gas-phase dissociation GeCl3(SMe) → GeCl2(SMe) + Cl by r2SCAN-D4//ωB97X-D3(BJ) (remark: not checked against measurements) => bond dissociation energy (BDE) at 0 K 3.68 eV
1,3-dimethylimidazol-2-ylidene adsorbed on Co(0001), with a full layer of H in fcc hollows, coverage 1.19 per nm², reacted: C5H9N2 (with H from the surface, unbound) by vdW-DF2 (remark: not checked against measurements; other products may be lower) => reaction energy for chemisorption from the gas, with reaction at the surface (negative = exothermic) -1.44 eV
Al_Ga with added H near the a-HfO2/a-InGaZnO4 interface, z = 1.0 Å into amorphous InGaZnO4, with z = 0 at interface 1 by HISS (remark: one site in one model; shallow levels aren't counted) => Fermi-level-independent charge state in the band gap of amorphous InGaZnO4 1 e
α-cristobalite SiO2(101) with 4.9 Q³ silanols/nm², Al atom (bonded to C, and to O of the surface) of intact adsorbed AlMe, adsorbate coverage of 0.61 per nm² by r2SCAN ΔSCF on r2SCAN+rVV10 geometries (remark: not checked against measurements) => core-level Al 2p3/2 binding-energy shift (relative to Al bonded to C in gaseous AlMe) -2.25 eV, initial-state part of the Al 2p3/2 shift (relative to Al bonded to C in gaseous AlMe) -0.77 eV, final-state (screening) part of the Al 2p3/2 shift (relative to Al bonded to C in gaseous AlMe) -1.48 eV
β-Si3N4(0001) slab with surface densities of 6.0 nm⁻² for Cl and 6.0 nm⁻² for NH, reaction Cl* + aniline → NHPh* + HCl, cell footprint 1.50 nm², gas pressure set to 10 Pa by transition-state theory on ωB97M-V//r2SCAN+rVV10 (remark: not checked against measurements) => Arrhenius activation energy for desorption of the gaseous product at 250 °C 0.21 eV, common logarithm of k_des in s⁻¹ for the volatile product at 250 °C 12.3
one Zn atom on free-standing pristine monolayer 1H-MoS2, where it lands, in a periodic sheet of 81 atoms by r2SCAN+rVV10 => HOMO energy referenced to vacuum at the atom-bearing face -5.80 eV, energy of the lowest unoccupied state referenced to the atom-side vacuum level -4.40 eV
bare Pnma-NiSi(010) (shortest cell edge along b), surface Ni atom (bonded to H and 4 Si, and to Si of the adsorbate; 0.1 Å above the adsorbate-free surface's top heavy atom) beside reacted SiH2 (split into SiH (on Ni and Si) and H (on Ni)), adsorbate coverage of 0.89 per nm² by r2SCAN+rVV10 (remark: the thin slab distorts; the surface is metastable, as it has a lower form; other products may be lower) => bond length d(Ni-H) 1.66 Å, shortest Ni-Si bond distance 2.27 Å, longest Ni-Si bond distance 2.44 Å, Ni–Si bond length to the adsorbate 2.28 Å
SiO2/4H-SiC(1-100), mean line of the regular C atoms inside the 4H-SiC in a stack by PBEsol ΔSCF on HSE06 geometries (remark: one small model of the interface) => EB(C 1s) relative to E_VBM(4H-SiC), calibrated to one measured peak 282.28 eV